DFT results

According to MACE-MPA-0 (machine-learned potential), Co2VGeSi2 (P4/mmm) (remark: without LO-TO splitting) has a highest optical phonon frequency at Γ of 312 cm-1.